First-principles data

compound, space group, case, functional, remark, result
orthorhombic CaGa₂Se₄, Fddd, "hydrogen at an interstitial site (Hᵢ), growth conditions most conducive to defect formation", r2SCAN with HSE06 band edges, -, formation energy with Fermi level at valence band top (charge +1) 0.39 eV; formation energy with Fermi level at valence band top (charge -1) 4.02 eV
YSc5N6, C2/m, "Mg on Sc's site, site 4g at 0 0.33 0", HSE06, -, transition level above valence band (0/-1) 0.00 eV; transition level below conduction band (0/-1) 0.95 eV
tetragonal Ag₂GaBSe₄, I-4, missing boron atom (v(B)), HSE06, -, transition level above valence band (-1/-2) 0.82 eV; transition level below conduction band (-1/-2) 1.11 eV; transition level above valence band (-2/-3) 1.22 eV; transition level below conduction band (-2/-3) 0.71 eV
zinc-blende ZnS, -, missing zinc atom (v(Zn)), r2SCAN with HSE06 band edges, further charges may be stable, unpaired electrons (charge +2) 0.00; unpaired electrons (charge -1) 1; unpaired electrons (charge -2) 0.00
cubic Ba₂RuH₆, Fm-3m, "(331)-oriented surface, 2 H termination above BaH, from the bulk band edges", HSE06, -, ionization potential 4.27 eV
tetragonal Sc₂Rh₅AlB₂, P4/mbm, "(110)-oriented surface, B termination above 2 Rh (out of ScRh₂) and 2 Al and, on the other side, Sc (out of ScRh₂) termination above 2 Rh", r²SCAN, -, mean surface energy 2.52 J/m²; mean tensile surface stress averaged over directions 1.9 N/m
SrTi(PO4)2, C2/c, "(311) surface, ending in half a plane of O over half a plane of O and O, from the bulk band edges", r²SCAN, -, ionization potential 8.20 eV
D019 Mn₃Ga, P6₃/mmc, "(10-10)-oriented surface, MnGa termination above 2 Mn", r²SCAN, -, surface energy 1.32 J/m²
trigonal La₆Co₂Ir, P-31m, -, r2SCAN+rVV10, -, computed layer band gap 0.00 eV
monoclinic Ba₂Cu₂HfSe₅, C2/m, "(31-1)-oriented surface, Cu termination above Ba, from the bulk band edges", r2SCAN+rVV10, -, electron affinity 3.56 eV
Zn2HfO4, C2/m, "(201) surface, ending in O over Zn", r²SCAN, -, outer atoms move out from slab middle (O) 0.00 Å
Bi3In5S12, C2/m, "S on Bi's site, site 4i at 0.32 0 0.77", r2SCAN with HSE06 band edges, -, unpaired electrons (charge +1) 0.00; unpaired electrons (charge 0) 1; unpaired electrons (charge -1) 0.00
B₀.₉₃₃Ru₀.₀₆₇As, F-43m, substitutionally disordered alloy, r²SCAN, -, mean nearest neighbour distances (B–As) 2.08 Å; mean nearest neighbour distances (Ru–As) 2.30 Å
rhombohedral Ba₇Zr(BO₃)₆, R-3, "beryllium substituting for boron (Be(B)), growth conditions most conducive to defect formation", r2SCAN with HSE06 band edges, -, formation energy with Fermi level at valence band top (charge +1) 1.51 eV; formation energy with Fermi level at valence band top (charge 0) 1.99 eV; formation energy with Fermi level at valence band top (charge -1) 3.32 eV
monoclinic CaMg₂F₆, C2/m, "(010)-oriented surface, CaMg₂F₆ termination above CaMg₂F₆", r²SCAN, -, filled surface states above valence top 0.74 eV; empty surface states below conduction bottom 0.24 eV; tensile surface stress averaged over directions 0.8 N/m
zinc-blende SiC, -, missing silicon atom complexed with phosphorus substituting for silicon (v(Si)–P(Si)), HSE06, P_Si–v_Si(+1) can rearrange into a lower defect; P_Si–v_Si can rearrange into a lower defect, transition level above valence band (+1/0) 0.89 eV; transition level below conduction band (+1/0) 1.34 eV
GeSiS4, I-4, -, r2SCAN with HSE06 band edges, -, p type limit above valence band 0.22 eV; n type limit below conduction band 0.44 eV
BaPd2SbP, I4/mmm, "(101) surface, ending in half a plane of Pd over Ba", r²SCAN, -, surface energy 0.88 J/m²
tetragonal Cd₂TeSe, I-42d, "fluorine substituting for selenium (F(Se)), growth conditions most conducive to defect formation", r2SCAN+rVV10 with HSE06 band edges, -, formation energy with Fermi level at valence band top (charge +1) 0.17 eV; formation energy with Fermi level at valence band top (charge -1) 2.73 eV
tetragonal Hg₂GeSiAs₄, I-4, "(101)-oriented surface, As termination above Hg", r2SCAN+rVV10, -, work function 4.71 eV
Sr6CaHf(BO3)6, R-3, Si on B's site, r2SCAN with HSE06 band edges, -, transition level above valence band (+1/-1) 4.77 eV; transition level below conduction band (+1/-1) 1.70 eV
alpha-quartz SiO₂, P3₂21, zirconium substituting for silicon complexed with magnesium substituting for silicon (Zr(Si)–Mg(Si)), HSE06, Mg_Si–Zr_Si(0) has rearranged away from the named sites; the host may rearrange around Mg_Si–Zr_Si(0); the host may rearrange around Mg_Si(0), binding energy (positive if they attract) (Mg_Si(0) + Zr_Si(0) → Mg_Si–Zr_Si(0)) 2.06 eV
trigonal In2Mg2Se5, "P-3m1, trigonal", Pr substituting for In, r2SCAN+rVV10 with HSE06 band edges, -, unpaired electrons outside 4f shells (charge +1) 1; unpaired electrons outside 4f shells (charge 0) 0.00
alpha-ThSi2-type LaSi₂, -, "(112)-oriented surface, Si termination above La", r²SCAN, -, work function 3.69 eV